Simulation summary

When the (100) surface of rutile chromium dioxide (No. 136) (6.6-Å-thick slab) is calculated with PBEsol, the work function is 6.02 eV. We ran PBEsol on a (110) thin film of NiCuAl (~12 Å thick, outermost Al replaced by Sn) and found that its work function is 4.39 eV. When Ti (P63/mmc) is measured, the work function is 4.1 eV (polycrystal, preferred literature value). We ran PBE on the (110) surface of fcc titanium (12.9-Å-thick slab) and found that its work function is 3.08 eV. We ran PBEsol on the (112̄0) surface of YGa₂ (No. 191) (10.6-Å-thick slab) and found that its work function is 4.35 eV. We ran PBEsol on the (101) surface of NiS (nickel(II) sulfide) (No. 131) (14.2-Å-thick slab) and found that its work function is 5.46 eV. In experiments on Ag (fcc, Fm-3m), the work function is 4.31 eV (thermal work function). We ran PBEsol on the (0001) surface of 4H-Ag (P63/mmc) (7.0 Å film) (remark: doubtful: the k-mesh, or the interpolation on it, may be too coarse) and found that its work function is 4.74 eV. When a (10-10) film of K2RhF6 (about 10 Å thick, with Cs for the outermost K) is calculated with AM05, the work function is 4.16 eV. When the (010) surface of FeNiB₂ (No. 11) (4.5-Å-thick slab) is calculated with LDA (remark: doubtful: the k-mesh, or the interpolation on it, may be too coarse), the work function is 5.43 eV. Experiment gives HfC (Fm-3m) a work function of 3.47 eV (298 K). We ran LDA on the (001) surface of rock-salt hafnium carbide (No. 225) (16.3-Å-thick slab) and found that its work function is 4.52 eV. When a neutral S vacancy (5-fold site) in a sheet of SrBiS2F (20-atom cell) is calculated with optB86b-vdW (remark: doubtful), the work function is 4.32 eV. We ran PBE on the (010) surface of LiTaO₃ (lithium tantalate) (No. 63) (3.8-Å-thick slab) and found that its work function is 5.38 eV. We ran LDA on the (001) surface of CrB-type vanadium monoboride (7.4-Å-thick slab) and found that its work function is 4.31 eV.